Calculations on interstitial Zr in amorphous Cu₅₀Ta₅₀ (relaxation started from the biggest holes in the network, averaged over sites) with RPBE on r2SCAN geometries (remark: the same calculation in r2SCAN missed its lab check; a learned potential made the glass; other atoms move most in some hops; single hops understate the barrier to diffusion) yield an E_m of the easiest single hop of 1.28 eV.